| Crystal | Symmetry | System | Functional | Remark | Result | expt. |
|---|---|---|---|---|---|---|
| Ir8V2Nb3Ta3Ge8 | P-4 | (001) surface plane | DFT-r2SCAN | may be polar | surface energy per unit area 2.6 J/m2 | - |
| defect chalcopyrite Ga2MgSe4 | - | - | DD-r²SCANH with spin-orbit coupling | - | E_g^dir − E_g (DD-r2SCANH) 0.00 eV | - |
| GeSe | Pmc21 | without spin polarization | optB86b-vdW | - | E_f -0.2 eV per atom | GeSe (Pnma): formation enthalpy -50.3 kJ/mol (298.15 K) |
| cesium silver dysprosium telluride Cs4AgDyTe4 | Pban | temperature: 300 | Boltzmann equation in PET-OMat, on a structure that the potential relaxed and DFT didn't | - | directionally averaged lattice contribution to the thermal conductivity at 300 K (MLFF + BTE) 0.34 W/(m K); lattice thermal conductivity along the most conductive direction at 300 K from the Boltzmann transport equation with a machine-learned potential 0.50 W/(m K); min. principal κ_L (300 K, BTE, MLIP) 0.22 W/(m K); max/min LTC anisotropy at 300 K (MLIP-BTE) 2.22; average isotopically pure lattice thermal conductivity at 300 K (BTE, machine-learning potential) 0.34 W/(m K); mean ratio of phonon linewidth to phonon frequency at 300 K from the Boltzmann equation with MLIP force constants 7.10 % | - |
| Tl4TiSnO6 | Pmn21 | - | r²SCAN+U | - | bulk modulus B 18 GPa | - |
| Mo2TcC | R-3m | spin-orbit: if heavy | anisotropic Eliashberg theory in r²SCAN | - | superconducting transition temperature from anisotropic Eliashberg theory in r2SCAN, including any correction for spin-orbit coupling 16.0 K | - |
| ULi3O3N | Imm2 | - | DFT-r2SCAN | - | crystal density 6.41 g/cm³; ΔE vs. competing phases 32 meV per atom; cohesive energy 5.29 eV per atom | - |
| Pb2GeTa4O13 | P21 | - | G0W0 with spin-orbit coupling | - | calculated E_gap 4.1 eV | - |
| Ir-Zn compound IrZn2 | I4/mmm | - | r²SCAN+rVV10 | - | magnetic moment 0.0 Bohr magnetons per atom | - |
| V2Ru4ZnSn | P4/mmm | (112) surface | DFT-r2SCAN | - | surface energy per unit area 2.3 J/m2 | - |
| Pd6ZrO8 | Fm-3m | temperature: 300 | DFT-r2SCAN | - | c-axis lattice thermal conductivity at 300 K from the Boltzmann transport equation with r2SCAN 18.83 W/(m K); r2SCAN gain in phonon thermal conductivity at 300 K with all elements monoisotopic 6.5 % | - |
| AlSiCN | P3m1 | - | r²SCAN+rVV10 | - | shear modulus 157 GPa; elastic modulus (E) 380 GPa | - |
| Rb4CsGeAs3 | Pnma | temperature: 300 | DFT-r2SCAN | - | c-axis lattice thermal conductivity at 300 K from the Boltzmann transport equation with r2SCAN 0.36 W/(m K) | - |
| Cu2Ge2Te3 | R-3m | - | DFT-HSE06 | - | E_f -0.1 eV per atom | - |
| Ga2SiTe | I-42d | carriers: holes | PBEsol, with the gap widened to HSE06's | - | ion-clamped dielectric constant (E_g increased to the HSE06 value) 12.1; ε_static (E_g widened to the HSE06 value) 14.1 | - |
| GaSbTe | Pnma | (001) surface plane | r²SCAN+rVV10 | - | surface energy per unit area 0.4 J/m2 | - |
| Co-Pt-Al compound Co2PtAl3 | P-3m1 | (01-11) surface plane | DFT-r2SCAN | - | work function 4.5 eV | - |
| Ba3Lu2In2O9 | R3 | - | DFT-r2SCAN | - | E_f -2.9 eV per atom | - |
| manganese iron boride MnFeB4 | Pmc21 | double counting: fixed, bands: r2scan, kelvin: 600, wavelength: 5000 | r²SCAN+DMFT at 600 K with a fixed double counting | - | band gap in the paramagnetic state (DMFT optics) 0.0 eV; reflectivity at 5000 nm (DMFT) 83 %; optical absorption coefficient α at λ = 5000 nm (DMFT) 22.2 per μm; ratio of DMFT to DFT optical spectral weight up to 0.5 eV 82 %; DMFT solar absorptance of a flat surface 49 %; visible light transmittance of a 10 nm metal film (DMFT) 21 % | - |
| MoO3-II | - | - | a model fitted to full electron-phonon transport (PBEsol, on bands fitted to HSE06's) | - | maximum p-type power factor (direction-averaged, from a model fitted to full matrix elements) 8.8 μW/(cm K²) | - |
| Bi7Ga2O11 | Aem2 | wavelength: 555, thickness: 200 | r²SCAN, from the optical spectrum | - | conduction-electron plasma energy 2.46 eV | - |
| potassium tungsten oxide K12WO6 | R-3 | - | DFT-r2SCAN | - | E_f -1.2 eV per atom | - |
| tetragonal inverse spinel Zn2GeO4 | - | wavelength: 266, thickness: 1200, diameter: 40, bias: 3, gap: HSE06, bands: semilocal | a photodiode's simulation (drift-diffusion, with HSE06's gap and AMSET on r²SCAN's bands) | - | photodiode 3 dB bandwidth 12.31 GHz; quantum efficiency at a wavelength of 266 nm 97 %; bandwidth-efficiency product 11.91 GHz; saturation current density J_sat 2368.6 A/cm² | - |
| chalcopyrite AlLiTe2 | - | (110) surface plane | r²SCAN+rVV10 | - | valence band maximum below the vacuum level 6.0 eV | - |
| sodium lutetium fluoride NaLuF4 | P3 | - | DFT-r2SCAN | - | cell volume per atom 12 Å³ per atom | - |
| iron vanadium oxide FeVO3 | R32 | - | r²SCAN+U | - | crystal density 5.05 g/cm³; ΔE vs. competing phases 26 meV per atom | - |
| zirconium niobium nitride ZrNbN2 | R-3m | - | DFT-r2SCAN | - | E_f -1.5 eV per atom | - |
| In4SbAs3 | P-43m | - | r²SCAN+rVV10 | - | cell volume per atom 30 Å³ per atom | - |
| magnesium manganese titanium oxide Mg2MnTi3O8 | P213 | - | DFT-r2SCAN | - | maximum magnetic moment on an individual atom 3.91 μB; saturation magnetization 0.00 T; energetic preference for ferromagnetism over the lowest-lying alternative ordering -13 meV per magnetic atom | - |
| ReOs3B4 | P-6m2 | - | phonons alone in r²SCAN, at 300 K | - | electron mean free path λ at 300 K (r2SCAN) 11.6 nm | - |
| potassium sodium aluminum fluoride KNa11Al4F24 | P1 | - | DFT-r2SCAN | - | crystal density 3.01 g/cm³; ΔE vs. competing phases 10 meV per atom; cohesive energy 4.61 eV per atom | - |
| VNb2AlLi2O10 | I4/m | - | r²SCAN, of the electrons alone, at long wavelengths | - | birefringence δ 0.122; optical refractive index 2.144 | - |